Calculations on MgGa2Te4 (space group I-42m) with optB86b-vdW yield a computed E_g of 0.56 eV.
With OFR2, we obtain for a neutral Nb-on-Ta antisite (site 2 of 2) in TaNbAsP (space group Pc) (32-atom cell, from the pure elements) (remark: doubtful: it includes the strain energy of another functional's geometry) a ΔE_f of -0.27 eV.
Calculations on a neutral Pd monovacancy (site 1 of 4) in Pd13Tl9 (space group P-3m1, no. 164) (simulation box of 44 atoms) with r2SCAN yield a density of electronic states g(E) within roughly 0.4 eV on either side of the Fermi level of 0.358 states/eV per atom.
Calculations on a Ge-for-S substitution in 1T-TiS2 (1 of 18 replaced) with rVV10 yield a density of electronic states g(E) within roughly 0.4 eV on either side of the Fermi level of 0.529 states/eV per atom.
With r2SCAN, we obtain for an Al-for-Zn substitution in LaPdCuZn (space group R3m, no. 160) (1 of 8 replaced) a density of electronic states g(E) within roughly 0.4 eV on either side of the Fermi level of 0.585 states/eV per atom.
Calculations on SrMg2Pt(11-20) surface (space group R3m, no. 160) (d_slab = 13.8 Å) with vdW-DF3-opt1 (remark: doubtful: it includes the strain energy of another functional's geometry) yield a surface energy σ of 0.80 J/m^2.
With PBEsol, we obtain for a Co-for-Pt substitution (10-fold site) in YScPt2 (space group P21/m, no. 11) (1 of 16 replaced) a density of electronic states g(E) within roughly 0.4 eV on either side of the Fermi level of 0.551 states/eV per atom.
With HSE06, we obtain for CrRh2Co(100) surface (space group I4/mmm, no. 139) (d_slab = 5.6 Å) a computed E_g of 0.00 eV.
Calculations on CaIr2Zn4 (space group I4/mmm, no. 139) with PBEsol yield a C33 of 263.8 GPa, a C44 of 47.88 GPa, an isotropic Poisson ratio (VRH) of 0.334, a longitudinal wave velocity of the polycrystalline aggregate of 4.525 km s⁻¹, a shear sound speed (polycrystalline) of 2.262 km s⁻¹ and a Debye temperature (elastic) of 303.7 K.
Calculations on a Cd-for-In substitution (site 2 of 3) in ZnIn3AsSe4 (space group P1, no. 1) (1 of 12 replaced) with r2SCAN yield a ΔE_sub of 1.24 eV.
Calculations on a neutral La monovacancy in La2Rh3Ge (space group R-3m, no. 166) (24-atom supercell, referenced to the pure elements) with r2SCAN yield a ΔE_f of 1.46 eV.
Calculations on an Au-for-Zn substitution in RbLiZnO2 (space group C2/m, no. 12) (1 of 6 replaced) with HSE06 yield a computed HOMO-LUMO energy gap ΔE_HL of 1.736 eV, a total spin magnetic moment of the cell of 1 μ_B and a largest atomic spin magnetic moment of 0.361 μ_B.